Formula	Symmetry	System	Method	min. optical phonon freq. at Γ (imag. as negative) [cm^-1]
CaCdAsI	Pmm2, no. 25	-	MACE-MPA-0 (machine-learned potential)	15.21
wurtzite SiC	-	-1.5% equibiaxial strain in (0001)	r2SCAN	270.3
cubic perovskite LaAlO3	-	using the YAlO3 cell parameters	MACE-MPA-0 (machine-learned potential)	176.5
fluorite-type CoSi2	Fm-3m, no. 225	-	PBEsol	340.9
CdHg3STe3	Pmm2	+1.5% uniaxial strain along [100]	Stillinger-Weber (force field)	42.35
Na2SnPbI6	P4/mmm, no. 123	-	PBEsol	-78.98
In3GaSe4	Cm	+2.4% uniaxial strain along [010]	PBE+D3(BJ)	40.55
NbW2PdSi5	Cm, no. 8	-	PET-OMat-S (machine-learned potential)	74.54
NbMoSe2Te2	P2/m	-	SevenNet-l3i5 (machine-learned potential)	-104.7
ordered Ta0.2Nb0.8P	P-6m2, no. 187	-	PET-OMat-S (machine-learned potential)	90.98
CsCl-type RuSi	-	uniaxially strained by -4.5% along [001], zero transverse strain	RPBE	255.4
Pt3Pd5	Cmm2, no. 35	-	EAM (force field)	80.57
Mg2Zn3SeTe4	Imm2, no. 44	-	PET-MAD-S 1.6 (machine-learned potential)	41.17
Li2TaSbO6	R-3, no. 148	-	MACE-MPA-0 (machine-learned potential)	-74.83
hexagonal HfB2	-	-1.5% [0001] uniaxial strain	PBE	447.1
Nowotny–Juza LiZnP	-	-	rSCAN	233.6